First-principles data

monoclinic CeCsF₅ in P2₁/c, (001)-oriented surface, CsF-terminated, with Cs beneath, from the bulk band edges by HSE06 -> VBM depth below vacuum 9.58 eV
La3MnGa5O14 in P321, (10-11) surface, ending in half a plane of Ga over 2 O, from the bulk band edges by r2SCAN+U -> VBM depth below vacuum 6.20 eV
monoclinic Mo₅Bi₁₄O₃₆ in C2, (100)-oriented surface, O-terminated, with BiO beneath, from the bulk band edges by HSE06 -> VBM depth below vacuum 7.14 eV
monoclinic BiBaBS₄ in C2/m, (001)-oriented surface, terminated by 2 S, with B beneath, from the bulk band edges by HSE06 -> VBM depth below vacuum 6.37 eV
orthorhombic dithorium oxide phosphate in Cmce, (100)-oriented surface, terminated by 2 O, with Th₂O₅P₂ beneath, from the bulk band edges by r2SCAN -> VBM depth below vacuum 7.45 eV
Mg2SnSiP4 in I-4, (101) surface, ending in half a plane of P over Mg, from the bulk band edges by r2SCAN -> VBM depth below vacuum 5.31 eV
orthorhombic FeMgAg₂F₇ in Imma, (013)-oriented surface, terminated by 2 F, with F beneath, from the bulk band edges by HSE06 -> VBM depth below vacuum 7.54 eV
orthorhombic Sn₂Ba₃O₇ in Cmmm, (010)-oriented surface, O-terminated, with Ba beneath, from the bulk band edges by HSE06 -> VBM depth below vacuum 4.46 eV
cubic Nb₄AlTe₄Se₄ in F4̄3m, (311)-oriented surface, Nb-terminated, with Se, Se (out of TeSe₂) and Nb beneath, from the bulk band edges by HSE06 -> VBM depth below vacuum 4.60 eV
LiYbO2 in I41/amd, (103) surface, ending in Li over O and O, from the bulk band edges by r2SCAN -> VBM depth below vacuum 4.49 eV
CoSc7I12 in R-3, (10-10) surface, ending in I over I, I (out of ScI), Sc (out of ScI), I, Sc, I, I, Sc and CoSc, from the bulk band edges by r2SCAN+rVV10 -> VBM depth below vacuum 4.50 eV
monoclinic Cs₃NpO₄(OH)₂·3H₂O in C2/c, (111)-oriented surface, terminated by H (out of OH), with O (out of OH), H (out of OH), CsH, H, O (out of OH) and OH beneath, from the bulk band edges by r2SCAN -> VBM depth below vacuum 4.92 eV
monoclinic Cs₃U₂O₁₀P in C2/c, (100)-oriented surface, O-terminated, with Cs beneath, from the bulk band edges by r2SCAN -> VBM depth below vacuum 5.33 eV
chalcopyrite copper aluminum ditelluride, (102)-oriented surface, CuAlTe₂-terminated, with CuAlTe₂ beneath, from the bulk band edges by r2SCAN+rVV10 -> VBM depth below vacuum 4.97 eV
monoclinic PtSr₈Si₂O₁₄ in C2, (201̄)-oriented surface, O-terminated, with SiO beneath, from the bulk band edges by r2SCAN -> VBM depth below vacuum 5.01 eV
tetragonal AgSrSF in P4/nmm, (101)-oriented surface, S-terminated, with AgF beneath, from the bulk band edges by HSE06 -> VBM depth below vacuum 5.81 eV
triclinic C₁₀H₁₅CaNO₉P₂ in P1̄, (010)-oriented surface, terminated by 2 H (out of 3 H), with O, H, H (out of 3 H), H₂O₂, H, C₂H and C₄HO₄ beneath, from the bulk band edges by r2SCAN+rVV10 -> VBM depth below vacuum 6.33 eV
orthorhombic GaCu₂YSr₂O₇ in Ima2, (411)-oriented surface, O-terminated, with O (out of Cu₂O₅) and Sr beneath, from the bulk band edges by HSE06 -> VBM depth below vacuum 5.16 eV
spurrite (Ca₅Si₂O₁₁C), (101̄)-oriented surface, terminated by 2 Ca, with CaO₂ beneath, from the bulk band edges by r2SCAN -> VBM depth below vacuum 4.99 eV
monoclinic ordered CuGaTe₁.₅Se₀.₅ in C2, (110)-oriented surface, Cu-terminated, with Te beneath, from the bulk band edges by HSE06 -> VBM depth below vacuum 5.26 eV
trigonal ScBiTeO₆ in P3̄1c, (0001)-oriented surface, terminated by a half layer of Bi, with 3 O beneath, from the bulk band edges by HSE06 -> VBM depth below vacuum 6.07 eV
BaSr2AlO4F in I4/mcm, (112) surface, ending in half a plane of Ba2Sr2O2 over 2 O, from the bulk band edges by r2SCAN -> VBM depth below vacuum 2.88 eV
α-hafnium oxide phosphate in C2/m, (201̄)-oriented surface, O-terminated, with O and P beneath, from the bulk band edges by HSE06 -> VBM depth below vacuum 9.16 eV
monoclinic Ga₄SrO₇ in C2/c, (110)-oriented surface, GaO-terminated, with O beneath, from the bulk band edges by HSE06 -> VBM depth below vacuum 7.20 eV